* clean Ru(0001) compared with amorphous Al<sub>2</sub>O<sub>3</sub> with an OH density of 7.2 nm⁻², initial uptake of isopropoxodimethylaluminium with no inhibitor, precursor partial pressure 10 Pa: transition-state theory on r²SCAN+rVV10 (no better than guessing on published processes) (remark: this method missed its lab check on sticking probabilities; first steps on ideal surfaces, not a film's selectivity; one patch of a glass that a learned potential made; the slab has a lower form; this approach missed its lab check on selectivity; uptake on Al2O3 may be too high; uptake on Ru(0001) may be too high) log10 of the uptake rate on Ru(0001) over that on Al2O3 (150 °C) 0.0, log10 of the uptake rate on Ru(0001) over that on Al2O3 (250 °C) 0.0, log10 of the uptake rate on Ru(0001) over that on Al2O3 (350 °C) 0.0